| Crystal | Space group | Case | Functional | Remark | Result |
|---|---|---|---|---|---|
| InGa₃N₄ | P3m1 | vacancy on the indium sublattice (V_In) | r2SCAN with HSE06 band edges | further charges may be stable | zero-phonon line energy E_ZPL for capture of an electron by the defect with charge +2 1.38 eV; relaxation energy E_rel (electron capture, initial charge +2) 0.63 eV; PL peak position for radiative electron capture by the +2 charge state 0.75 eV; spectral width of the emission at T = 300 K (e⁻ capture, initial q = +2) 0.47 eV |
| SrLaInO₄ | Pca2₁ | vacancy on the lanthanum sublattice (V_La) | r2SCAN with HSE06 band edges | - | spectral width of the emission at T = 300 K (e⁻ capture, initial q = -2) 0.66 eV |
| Cu5Sc5O13 | P1 | (211) surface, ending in O over O and 3 O, from the bulk band edges | DFT-r2SCAN | - | ionization potential (IP) 5.4 eV |
| BiIn3S4 | Cc | S on Bi's site, in the growth that favours it most | r2SCAN+rVV10 with HSE06 band edges | - | defect formation energy of the +1 charge state for EF at the valence band edge 0.18 eV; defect formation energy of the -1 charge state for EF at the valence band edge 2.14 eV |
| Cu₃PO₄ (0001) | P3̄m1 | terminated by 3 O, with 3 Cu beneath | DFT-r2SCAN | - | surface energy σ 0.2 J/m^2 |
| Li4SeO5 | C2/c | (100) surface, ending in Li over O and Li, from the bulk band edges | DFT-r2SCAN | - | CBM depth below vacuum 2.4 eV |
| (YₓCa₁₋ₓ)₂Ru₂O₇ (x = 0.75) | Fd3̄m | disordered solid solution | DFT-r2SCAN | - | average Y–O nearest-neighbor distance 2.39 angstrom; average Ca–O nearest-neighbor distance 2.47 angstrom |
| AuTe₂Cl | Cmcm | - | r2SCAN+rVV10 | - | area-normalized exfoliation energy 41.8 meV/Å²; per-atom exfoliation energy 186 meV/atom; density of states D(EF) of the free-standing layer 0.07 per eV per atom; monolayer band overlap 0.12 eV; monolayer WF 4.77 eV |
| CaAlTaO5 | C2/c | F on O's site, site 4e at 0 0.07 0.25, in the growth that favours it most | r2SCAN with HSE06 band edges | further charges may be stable | defect formation energy at mid-gap -0.79 eV |
| rutile GeO₂ | - | substitutional silicon impurity at the germanium site adjacent to a substitutional nitrogen impurity at the oxygen site (Si_Ge–N_O) | PBE0 | N_O–Si_Ge(+4) has rearranged away from the named sites; the host may rearrange around N_O(+4) | complex binding energy ((N_O–Si_Ge)⁴⁺ from N_O⁴⁺ + Si_Ge⁰, energy released on pairing) 1.70 eV |
| RbC₂N₇O₆ (100) | P1̄ | terminated by half a layer of O, with O beneath, from the bulk band edges | DFT-r2SCAN | - | ionization potential (IP) 7.5 eV |
| ZnAlAsSe | R3m | substitutional nickel impurity at the zinc site (Ni_Zn), optimal growth conditions for forming the defect | r2SCAN with HSE06 band edges | - | defect formation energy at mid-gap 1.16 eV |
| AuOF | R3̄ | substitutional nitrogen impurity at the oxygen site (N_O) | DD-RSH-CAM | - | donor level (0/+) above Ev 0.56 eV; donor level (0/+) below Ec 4.64 eV; acceptor level (−/0) above Ev 4.26 eV; acceptor level (−/0) below Ec 0.94 eV |
| low quartz (SiO₂) | - | substitutional zirconium impurity at the silicon site adjacent to a substitutional nitrogen impurity at the oxygen site (Zr_Si–N_O) | DFT-HSE06 | - | total magnetization for charge state q = +2 1 μB; total magnetization for charge state q = +1 0 μB; total magnetization for charge state q = 0 1 μB; total magnetization for charge state q = -1 0 μB |
| Dion–Jacobson layered perovskite CsBa₂Ta₃O₁₀ | - | substitutional nitrogen impurity at the oxygen site (N_O), Wyckoff position 2e (0, 0.5, 0.5), at the chemical potential limit most favorable to the defect | r2SCAN with HSE06 band edges | further charges may be stable | defect formation energy at mid-gap 2.02 eV |
| AgZn₂AlTe₄ | I4̄2m | vacancy on the tellurium sublattice (V_Te) | r2SCAN+rVV10 with HSE06 band edges | - | ZPL (h⁺ capture at q = -1) 1.46 eV; E_rel (h⁺ capture at q = -1) 0.30 eV; average phonon energy for hole capture in charge state -1 16 meV; classical barrier ΔEb for non-radiative hole capture in the -1 charge state 1.14 eV; photoluminescence peak energy for radiative recombination of a valence-band hole with the defect in charge state -1 1.16 eV; PL FWHM (300 K, hole capture, initial charge -1) 0.30 eV |
| KBi₄F₁₃ | I4̄ | hydrogen in an interstitial position (Hᵢ), optimal growth conditions for forming the defect | r2SCAN with HSE06 band edges | - | defect formation energy at mid-gap 0.59 eV |
| Ga7AlSb8 | F-43m | (100) surface, ending in half a plane of Ga over 4 Sb | r2SCAN+rVV10 | - | E_CBM − ESS (lowest unoccupied surface state) 0.20 eV; scalar surface stress ½ Tr f (positive if tensile) 0.2 N/m |
| SrCa₄O₅ | C2/m | excess electron self-trapped as a small polaron | DFT-r2SCAN | no self-trapped carrier was found | trapping energy 0.00 eV |
| Cd2ZnS3 | Imm2 | S on Zn's site | DD-RSH-CAM | - | acceptor level (−/0) above Ev 2.20 eV; acceptor level (−/0) below Ec 0.76 eV; double acceptor level (2−/−) above Ev 2.43 eV; double acceptor level (2−/−) below Ec 0.53 eV |
| wurtzite GaN | - | fluorine in an interstitial position adjacent to a substitutional indium impurity at the gallium site (Fᵢ–In_Ga) | DFT-r2SCAN | In_Ga–F_i can rearrange into a lower defect | metastable acceptor level (−/0) above Ev 0.05 eV |
| Sr₃W₂O₉ | C2/c | substitutional carbon impurity at the oxygen site (C_O), 8f site at (0.24, 0.43, 0.26), most favorable growth conditions for the defect | r2SCAN with HSE06 band edges | - | defect formation energy of the +4 charge state for EF at the valence band edge -6.77 eV; defect formation energy of the +3 charge state for EF at the valence band edge -3.62 eV; defect formation energy of the +2 charge state for EF at the valence band edge -1.64 eV; defect formation energy of the +1 charge state for EF at the valence band edge 1.09 eV; defect formation energy of the -1 charge state for EF at the valence band edge 7.17 eV; defect formation energy of the -2 charge state for EF at the valence band edge 9.95 eV |
| Fe₄Pt | I4/m | dilute Cu dopant | DFT-r2SCAN | it replaces Pt; with a chemical potential of -0.64 eV for the replaced atom | E_sol relative to the pure solute element 0.48 eV |
| LiSr₂(CN₂)Br₃ | Fd3̄m | lithium on the strontium site (Li_Sr) | r2SCAN with HSE06 band edges | further charges may be stable | spectral width of the emission at T = 300 K (e⁻ capture, initial q = 0) 0.57 eV |